{"compound": "ScAlPb4Nb2O12", "space_group": "Amm2", "method": "TPSS", "remark": "doubtful: it includes the strain energy of another functional's geometry", "mixing enthalpy with respect to Pmm2 ScPb2NbO6 and Pmm2 AlPb2NbO6 [meV/atom]": -11.04}